At the r²SCAN+rVV10 level, Tl$_{2}$NbBr$_{4}$Cl$_{2}$ (C2/m) shows a hole effective mass at 2° from the a axis of 2.3 m₀, a hole effective mass along the b axis of 4.2 m₀ and an effective hole mass along a direction tilted 2° from the normal to the a–b plane of 14 m₀. According to r²SCAN+rVV10, C$_{5}$H$_{15}$NO$_{6}$P$_{2}$ (P-1) has a hole effective mass at 16° from the a axis of 24 m₀.